Computed values

formula; symmetry; case; functional; remark; result
first transition state in the aqueous cleavage of the Si-Si bond of Si(OH)3-SiH2OH (a cluster model of silicon) by OH⁻; -; "3 further explicit waters, etchant at 1 mol/L, associative path; at this point: Si-O forms"; B3LYP-D4/C-PCM; -; "Si–Si_LG distance (LG: leaving group) 2.335 Å; unsigned wavenumber of the imaginary mode 155 cm^-1; length of the forming Si–O bond 2.368 Å; forming bond–leaving group bond angle 77 degrees"
the reaction SiH2CH3* → CH3* + SiH2* on Co/Si-terminated CoSi(100); -; -; harmonic transition-state theory on RPBE//rev-vdW-DF2; -; "log10(k_f/s⁻¹) at 200 °C 2.0; log10(k_f/s⁻¹) at 300 °C 3.7; log10(k_f/s⁻¹) at 400 °C 5.0; common logarithm of the rate constant of the back reaction in s⁻¹ per site, at 300 °C and unit coverages 7.2"
gaseous TeOBr; -; name: bromooxotellurium; ωB97M-V//ωB97X-D3(BJ); not checked against measurements; "first vertical ionization energy 9.16 eV; adiabatic ionization energy 9.07 eV; E(neutral) − E(anion) with both at the neutral equilibrium geometry 2.07 eV"
CoCp(CO)2 adsorbed on α-cristobalite SiO2(101) with 4.9 single silanols per nm²; -; intact molecule, surface coverage 0.61 nm^-2; RPBE-D3//r2SCAN+rVV10; the same calculation in r2SCAN+rVV10 missed its lab check; adsorption energy E_ads (negative = exothermic) -0.73 eV
clean ruthenium (0001) surface; -; inhibitor layer of butylphosphonic acid (bound by BuPO3H2 → PC4H10O3* + ½ H2), 1.57 nm² surface unit cell; rev-vdW-DF2//r2SCAN+rVV10; r2SCAN+rVV10 missed its lab check on layers' densities and losses; θ_sat, until sites run out or further molecules gain over 1.7 eV less than the first 5.7 molecules per nm²
a-In-Ga-Zn-O (In:Ga:Zn = 2:1:1) containing an O_i defect; -; at a site where it rests at charge 0 as a peroxide ion, with O bonded to In at 2.18 Å, Ga at 2.19 Å, In at 2.24 Å, and O bonded to In at 2.11 Å; HSE06 (relaxed in HSE06); "a learned potential made the glass; not checked against measurements, and a related check on crystals missed; one site in one model"; effective electron–electron correlation energy U -1.38 eV
bare β-Si3N4(0001); -; "C atom (in C4H11NSi; bonded to 3 H and Si) of reacted SiMe3(NMe2) (split into C4H11NSi (on N and Si), H (on N) and CH3 (on Si)), coverage 0.67 per nm²"; r2SCAN ΔSCF on r2SCAN+rVV10 geometries; "not checked against measurements; the surface is metastable, as it has a lower form; other products may be lower"; "ΔE_B(C 1s) relative to C bound to one Si and 3 H in gaseous (CH3)3SiN(CH3)2 0.63 eV; initial-state contribution to the C 1s core-level shift relative to C bonded to 3 H and Si in gas-phase SiMe3(NMe2) 1.81 eV; screening part of the carbon 1s core-level shift measured from C with 3 H and one Si as bonded neighbours in SiMe3(NMe2) vapour -1.18 eV"
NbB2; P6/mmm; Ru(Nb); RPBE on r2SCAN geometries; not checked against measurements; heat of solution of ruthenium (references: bulk Ru and bulk Nb) 2.32 eV